Calculated properties

compound	space group	system	functional	remark	magnetic moment per atom [μ_B/atom]	measured
Hf2Cr3Fe	R-3m	-	PBEsol	-	0.07	-
Ca2CuF8	C2/m	+3% biaxial strain in the (010) plane, other dimensions held	PBEsol	-	0.09	-
CoPd	No. 166	-	r2SCAN	-	1.11	CoPd (phase not stated): saturation moment per atom 1.16 μB
YCo<sub>2</sub>Sb<sub>2</sub>	No. 139	-	r2SCAN	-	0.36	-
MnFe<sub>2</sub>MgN	No. 123	+2% biaxial (001) strain at constant perpendicular cell length	WC	-	0.86	-
HfVS<sub>3</sub>Te	No. 156	-	r2SCAN	-	0.21	-
Ti<sub>2</sub>RuRhCo<sub>2</sub>Al<sub>2</sub>	No. 115	-	PBEsol	-	0.02	-
Co<sub>4</sub>RuNi	No. 187	-	r2SCAN	-	1.28	-
Pt<sub>2</sub>PdFe<sub>3</sub>	No. 156	-	r2SCAN	-	1.70	-
BeMn<sub>3</sub>Te<sub>4</sub>	No. 115	uniaxially strained by +2.25% along [110]	r2SCAN	-	0.00	-
Gd3Al5O12	Ia-3d	on the lattice of Gd3Ga5O12	PBEsol	-	1.05	-
FeNi<sub>5</sub>Al	No. 123	-	LDA	not the ground state	0.00	-
FeHg<sub>2</sub>Al<sub>3</sub>Ga<sub>3</sub>	No. 189	-	r2SCAN	-	0.17	-
MgCr<sub>2</sub>Cl<sub>6</sub>	No. 12	-	HSE06	-	0.89	-
FePd<sub>4</sub>Zn	No. 123	-	mTASK	not the ground state	0.00	-
Gd<sub>3</sub>SbO<sub>7</sub>	No. 63	-	PBEsol	-	1.91	-